DFT results

Crystal	Space group	Case	Theory	Result
Ti$_6$HfNb$_2$In$_3$	Cmmm	-2.4% biaxial strain in the (001) plane	HSE12+SOC	volume per atom 18.2 Å3/atom
SrMgS$_2$O$_8$	R$\bar{3}$	+3% biaxial strain in the (0001) plane	HISS	frequency of the lowest Γ-point optical mode (negative values denote imaginary frequencies) 67.52 cm⁻¹